Crystal, System, Functional, Remark, Result
"monoclinic HfO2(001) after fluorination, with 7.6 F atoms/nm² in bridge sites", "surface Hf atom (bonded to 4 O, 2 F and H; 1.1 Å below the adsorbate-free surface's top heavy atom) beside intact adsorbed GeH4, surface coverage 0.95 nm⁻²", r2SCAN ΔSCF on r2SCAN+rVV10 geometries, "its lab check passed, but had no case like this; one of several forms of this termination; the surface is metastable, as it has a lower form; less sure for a transition metal in a compound", Hf 4f7/2 CLS relative to the substrate component 0.12 eV; initial-state Hf 4f7/2 chemical shift referenced to the substrate signal -0.14 eV; final-state contribution to the Hf 4f7/2 core-level shift relative to the substrate peak 0.26 eV
"hydroxylated α-Al2O3(0001), with 15.3 bridging OH per nm²", "Hf atom (in a molecule with no bond to the surface; bonded to 4 O) of intact adsorbed Hf(OtBu)4, coverage 0.73 per nm²", PBEsol ΔSCF on r2SCAN+rVV10 geometries, not checked against measurements; less sure for a transition metal in a compound, core-level Hf 4f7/2 binding-energy shift (relative to Hf bonded to 4 O in gaseous Hf(OtBu)4) -0.54 eV
bare monoclinic ZrO2(-111), "Hf atom (bonded to 4 I, and to 2 O of the surface) of intact adsorbed HfI4, coverage 0.75 per nm²", PBEsol ΔSCF on r2SCAN+rVV10 geometries, not checked against measurements; less sure for a transition metal in a compound, "Hf 4f7/2 XPS peak shift in binding energy, referenced to Hf with 4 bonded I neighbours in HfI4 vapour -1.64 eV"